crystal; case; method; remark; mean length of the stretching bonds [Å]; Cartesian force constant between the bond's two atoms (along the bond) [eV/Å²]; share of the named motion in the band [%]
amorphous SiO2 with 4.1 OH per nm²; "band of the C-C stretch of CH3 bonded to C (the lower in wavenumber of 2 such; 2 modes per cell) at the reacting site after the step O-H* + SiMe3(NEt2) → O-SiMe2(NEt2)* + CH4, 1.5 nm² cell"; r2SCAN+rVV10; "one small patch, and a learned potential made the glass; the product may have lower forms"; 1.524; 18.1; 28